Computed values

Bi3InSe6 (#36) | r2SCAN+rVV10 | nearest-neighbour In–Se distance 2.55 Å | nearest-neighbour Bi–Se distance 2.88 Å
La15MgIn4 (#123) | r²SCAN | volume per atom 33 A^3/atom